Calculated properties

- MgZnS2 (Cm): BEEF-vdW mean atomic volume 21.8 A^3/atom
- Sc4AsSbBi2 (P2/m): PBEsol mean atomic volume 24.1 A^3/atom